First-principles data

## Zn2CdS2Te (P3m1), (11-20) surface, 4.1 Å slab
HISS results
calculated direct band gap: 3.650 eV

## Ga2InAs2Sb (Cm)
HSE06 results
calculated direct band gap: 0.575 eV

## CBiO3 (R-3m), sheet, 1 layer
HISS results
calculated direct band gap: 3.736 eV

## RhKTe2 (P-3m1)
HSE03+SOC results
calculated direct band gap: 1.180 eV
hole conductivity effective mass (directional harmonic mean): 0.385 m₀